Within r2SCAN+D3(BJ), an atomically thin sheet of ordered Hf0.6Ti0.4Se1.6Te0.4 in Cm, no. 8 (1-layer-thick film) is found to have a density of states N(E) averaged over approximately E_F ± 0.2 eV of 0.227 states/eV per atom.
Within DFT-PBEsol, La3FeAl3Si2 in P-62m is found to have a density of states N(E) averaged over approximately E_F ± 0.2 eV of 0.610 states/eV per atom, a Hill shear modulus of 50.26 GPa, a Hill-averaged Young's modulus of 124.9 GPa, an elastic modulus C11 of 117.3 GPa, an elastic modulus C12 of 46.79 GPa and an elastic modulus C13 of 64.56 GPa.
a (100)-oriented N4W3Zr3 surface in C2, no. 5 (15.7-Å-thick slab) was studied in DFT (r2SCAN), where its density of states N(E) averaged over approximately E_F ± 0.2 eV equals 0.473 states/eV per atom.
a (11-20)-oriented N2TiW surface in P3m1, no. 156 (6.1-Å-thick slab) was studied in DFT (r2SCAN), where its density of states N(E) averaged over approximately E_F ± 0.2 eV equals 0.474 states/eV per atom.
a (100)-oriented Cu2RuTa surface in I4/mmm, no. 139 (7.3-Å-thick slab) was studied in DFT (r2SCAN), where its density of states N(E) averaged over approximately E_F ± 0.2 eV equals 0.567 states/eV per atom.
Within DFT-PBEsol, the (101) surface of Mg3PtAu2 in P4/mmm (9.1 Å film) is found to have a density of states N(E) averaged over approximately E_F ± 0.2 eV of 0.359 states/eV per atom.
Within DFT (r2SCAN), a (110)-oriented Al4Pd5Ta surface in P4/mmm, no. 123 (4.2-Å-thick slab) (remark: doubtful) is found to have a density of states N(E) averaged over approximately E_F ± 0.2 eV of 0.423 states/eV per atom.
Within optB88-vdW, a (110) surface slab of AgCuLa2 (thickness ≈ 8 Å, Mg substituted for the outermost Ag) is found to have a density of states N(E) averaged over approximately E_F ± 0.2 eV of 1.173 states/eV per atom.
Within DFT (r2SCAN), a (110)-oriented CoHfNiZr surface in Amm2, no. 38 (7.6-Å-thick slab) is found to have a density of states N(E) averaged over approximately E_F ± 0.2 eV of 0.836 states/eV per atom.
a (001)-oriented InPd2 surface in Pnma, no. 62 (12.4-Å-thick slab) was studied in hybrid DFT (HSE06), where its density of states N(E) averaged over approximately E_F ± 0.2 eV equals 0.254 states/eV per atom.
Within DFT-PBEsol, a (001)-oriented Co2Ir surface in C2/m, no. 12 (11.6-Å-thick slab) is found to have a density of states N(E) averaged over approximately E_F ± 0.2 eV of 1.369 states/eV per atom, a spin polarization around the Fermi energy of -7.86 % and a largest local magnetic moment (spin contribution) of 1.764 Bohr magnetons.
Within DFT-PBEsol, a (001) film of Au6Cu5In (about 13 Å thick ({110} on the underlying cubic axes), with Ag for the outermost Au) is found to have a density of states N(E) averaged over approximately E_F ± 0.2 eV of 0.288 states/eV per atom.
Within LDA (VWN), a (10-10)-oriented Ni3Ta surface in P63/mmc, no. 194 (8.8-Å-thick slab) is found to have a density of states N(E) averaged over approximately E_F ± 0.2 eV of 0.485 states/eV per atom.
a (10-10)-oriented Ga3Sr2Zn6 surface in P-62m, no. 189 (20.0-Å-thick slab) was studied in DFT-PBEsol, where its density of states N(E) averaged over approximately E_F ± 0.2 eV equals 0.405 states/eV per atom.
A (001) surface slab of CsF2 (~11 Å thick) was studied in DFT (LDA) (remark: doubtful: the average over energy may be far from the value at the Fermi level itself, and can even change the other way), where its density of states N(E) averaged over approximately E_F ± 0.2 eV equals 0.721 states/eV per atom.
A (110) film of RhPtPd2Ga2 (about 7 Å thick (on the ordered crystal's own axes), with In for the outermost Ga) was studied in SG4, where its density of states N(E) averaged over approximately E_F ± 0.2 eV equals 0.666 states/eV per atom.
Within DFT-PBEsol, CrMo3Nb4 in P4/mmm, no. 123 is found to have a density of states N(E) averaged over approximately E_F ± 0.2 eV of 0.703 states/eV per atom, a Hill shear modulus of 77.97 GPa, a Hill-averaged Young's modulus of 210.0 GPa, an elastic modulus C11 of 397.9 GPa, an elastic modulus C12 of 139.1 GPa and an elastic modulus C13 of 145.2 GPa.
Within MS-PBEl, Ag2InZr in P4mm, no. 99 is found to have a density of states N(E) averaged over approximately E_F ± 0.2 eV of 0.580 states/eV per atom and an average band velocity magnitude at E_F of 4.990 10⁵ m/s.
a (10-10)-oriented Ag2Mg6Rh surface in P-3m1, no. 164 (8.0-Å-thick slab) was studied in DFT-PBEsol (remark: doubtful), where its density of states N(E) averaged over approximately E_F ± 0.2 eV equals 0.497 states/eV per atom.
Within r2SCAN+SOC, the (110) surface of Ti4MoBi in C2/m (12.9 Å film) is found to have a density of states N(E) averaged over approximately E_F ± 0.2 eV of 0.810 states/eV per atom.
a (100)-oriented CuPt4Sn surface in C2/m, no. 12 (4.4-Å-thick slab) was studied in BEEF-vdW (remark: doubtful), where its density of states N(E) averaged over approximately E_F ± 0.2 eV equals 1.076 states/eV per atom.
Within MS1, CuGaZn3 in Cmcm, no. 63 is found to have a density of states N(E) averaged over approximately E_F ± 0.2 eV of 0.202 states/eV per atom.
AgAl in C2/m, no. 12 was studied in vdW-DF-C09, where its density of states N(E) averaged over approximately E_F ± 0.2 eV equals 0.271 states/eV per atom.
a (10-11)-oriented Mo3N2 surface in R-3m, no. 166 (7.3-Å-thick slab) was studied in DFT-PBEsol, where its density of states N(E) averaged over approximately E_F ± 0.2 eV equals 0.562 states/eV per atom.